## one Ir atom on substrate-free graphene with a V6 hole (one C6 ring removed) and one H attached to each of its 6 rim atoms
HSE06+rVV10 on r²SCAN+rVV10 geometries results
remark: not checked against measurements; a trap on the path costs more to leave; leaving the opening costs more
ΔE‡ for passage through the sheet, relative to the landing site: 0.43 eV